When a single gas-phase pair of neutral Cr and Kr atoms (lowest of the calculated electronic states) is calculated with scalar-relativistic r2SCAN, the HOMO energy at 2 Å is -2.98 eV, the HOMO energy at 2.2 Å is -3.14 eV, the HOMO energy at 2.4 Å is -3.32 eV, the HOMO energy at 2.6 Å is -3.47 eV, the HOMO energy at 2.8 Å is -3.58 eV and the HOMO energy at 3 Å is -3.66 eV.
When Mo in an interstitial position (Moᵢ) in tetragonal perovskite lead titanium oxide is calculated with r2SCAN meta-GGA, the r_min(Mo–O), charge state q = +6 is 1.92 Å, the r_min(Mo–O), charge state q = +5 is 1.93 Å, the r_min(Mo–O), charge state q = +4 is 1.97 Å and the r_min(Mo–O), charge state q = +2 is 2.03 Å.
We ran HISS on a threefold-coordinated Si with two C and one N neighbours and an unpaired dangling bond, near the nitrided SiO$_{2}$/4H-SiC(11$\bar{2}$0) interface (0.6 Å into the 4H-SiC from interface 1, total charge 0, reaction: Si-H + H2O → Si-OH + H2) (remark: one path at one site in one model; not checked against measurements) and found that its activation barrier in the forward direction is 1.28 eV, its energy of the transition state relative to the final state is 1.63 eV and its reaction energy, ΔE is -0.35 eV.
When a C atom (bonded to H and 2 C; one of 3 alike) of intact adsorbed MgCp2 on Ru(0001) surface with a 1/4 ML p(2×2) oxygen adlayer in hcp hollow sites (adsorbed at a surface density of 0.99 × 10¹⁴ per cm²) is calculated with r2SCAN+rVV10 (remark: partly dissociated, with a bond stretched by over 18%), the internuclear distance of the carbon-hydrogen bond is 1.08 Å, the shortest C–C bond is 1.37 Å, the maximum C–C bond length is 1.44 Å and the vertical distance above the highest heavy atom of the adsorbate-free surface is 2.7 Å.
We ran ωB97M-V//ωB97X-D3(BJ) on gaseous SiF2Br (name: bromodifluorosilyl radical) (remark: not checked against measurements) and found that its vertical ionization energy is 9.63 eV, its vertical electron affinity is 1.93 eV, its adiabatic electron affinity (AEA) is 2.88 eV and its vertical detachment energy (VDE) of the anion is 3.63 eV.
We ran DD-PBE0 on HSE06 geometries on Mg replacing Si paired with C replacing O (MgSi–CO) in alpha-quartz silicon dioxide (#154) (charge -1, spin 1/2, about C1 symmetry, nucleus: Mg with 3 O at 1.85 to 2.41 Å and 1 C at 2.06 Å, part of the defect, 2.06 Å from the atom with the most spin) and found that its ²⁵Mg quadrupolar coupling constant CQ is 25.1 MHz and its ∫(ρ↑ − ρ↓) dV over the atom's Voronoi cell is 0.003 electrons.
When the reaction Ru(dmbd)(CO)3 → C9H9O3Ru* + H* (by C-H scission; Ru(dmbd)(CO)3 = tricarbonyl(2,3-dimethylbutadiene)ruthenium) on clean (111) facet of Pt (in-plane cell area 1.07 nm²) is calculated with optB88-vdW//r2SCAN+rVV10 (remark: r2SCAN+rVV10 missed its lab check on barriers; its electronic state is in doubt; the adsorbed molecule has a nearly broken bond), the activation barrier from the adsorbed state is 0.67 eV.
We ran HSE06 (relaxed in HSE06) + transition-state theory with r2SCAN prefactors on an O vacancy in amorphous InGaZnO4 of low density (5.53 g/cm³) (168-atom sample no. 3) (remark: a learned potential made the glass; not checked against measurements; corrected for the glass's own relaxation) and found that its activation energy of diffusion for the defect in the +2 charge state, 100–400 °C is 1.25 eV and its log₁₀(D₀ / cm² s⁻¹) for charge state +2, 100–400 °C is -1.9.